{"compound": "La2InGe", "space_group": "Amm2, #38", "system": "(110) face, d_slab = 9.4 Å", "method": "DFT-LDA", "work function φ [eV]": 3.5}
{"compound": "MoAs2", "space_group": "C2/m", "system": "Ca substituting for Mo, 25% Ca", "method": "r2SCAN meta-GGA", "density of states N(E) averaged over approximately EF ± 0.4 eV [states/eV per atom]": 0.288}
{"compound": "Nb3SBr7", "space_group": "P3m1, #156", "method": "HSE06+D3(BJ)", "calculated bandgap [eV]": 1.6}
{"compound": "MgGa2Te4", "space_group": "I-4, #82", "system": "magnesium-site cadmium, substitution level 1/5", "method": "optB88-vdW", "calculated largest spacing between adjacent energy levels near the Fermi level [eV]": 1.385, "calculated occupied-unoccupied gap [eV]": 1.385}
{"compound": "Zr4Ti3SnO16", "space_group": "Pmm2, #25", "method": "rigid-ion Morse (force field)", "average volume per atom [Å³/atom]": 12}
{"compound": "MgScIrNi", "space_group": "F-43m", "method": "N12", "density of states N(E) averaged over approximately EF ± 0.4 eV [states/eV per atom]": 0.434}
{"compound": "BaAgInP2", "space_group": "C2/m, #12", "system": "(100) face, d_slab = 12.9 Å", "method": "DFT (PBEsol)", "surface formation energy [J m-2]": 0.4}
{"compound": "SrPd6Sb4", "space_group": "P-6m2, #187", "system": "neutral palladium vacancy (11-fold site), supercell of 33 atoms", "method": "r2SCAN meta-GGA", "average outward breathing displacement of the defect's nearest neighbours [Å]": -0.018, "largest atomic shift in the host crystal [Å]": 0.151}
{"compound": "ScVO3", "space_group": "R-3, #148", "method": "DFT (PBEsol)", "remark": "without LO-TO splitting", "highest optical phonon frequency at Γ [cm-1]": 629}
{"compound": "IrCu", "space_group": "C2/m, #12", "system": "(100) face, d_slab = 10.7 Å", "method": "r2SCAN meta-GGA", "average nearest-neighbor distance [Å]": 2.564, "slab thickness d between the centres of the outermost atoms [Å]": 8.717, "shortest interatomic distance [Å]": 2.535}
{"compound": "Zr2AuAl2", "space_group": "C2/m, #12", "system": "gold-site gallium, substitution level 1/6", "method": "r2SCAN meta-GGA", "a [Å]": 10.28, "lattice parameter b [Å]": 4.172, "c lattice constant [Å]": 9.951, "avg. dopant–NN distance (4 neighbors) [Å]": 2.578, "relative variation of the volume per atom [%]": -0.406}
{"compound": "Sr3PdP4", "space_group": "Immm, #71", "system": "strontium-site sodium (8-fold site), substitution level 1/12", "method": "HSE06 hybrid DFT", "density of states N(E) averaged over approximately EF ± 0.4 eV [states/eV per atom]": 0.178}
{"compound": "Pd5Se2", "space_group": "C2/c, #15", "method": "DFT (PBEsol)", "ΔHf [eV/atom]": -0.2}
{"compound": "BaAl4", "space_group": "I4/mmm, #139", "system": "aluminum-site silicon (5-fold site), 1-in-20 doping, with -1.5% equibiaxial strain parallel to (001)", "method": "DFT (PBEsol)", "substitution energy [eV]": -0.1}
{"compound": "CsLiCdO2", "space_group": "C2/m", "system": "neutral Cd vacancy, 30-atom cell", "method": "optB88-vdW", "total magnetic moment per cell [Bohr magnetons]": 1.999, "largest on-site spin moment [Bohr magnetons]": 0.302}
{"compound": "ScZr4Co5", "space_group": "P4/mmm, #123", "method": "DFT (PBEsol)", "lowest zone-center optical phonon frequency (negative if imaginary) [cm-1]": 48.14}